First-principles data

Hf₅In₃ [No. 65], neutral B at an interstitial site (Bᵢ), hafnium-rich, 32 atoms/cell by DFT-PBEsol → formation energy -0.46 eV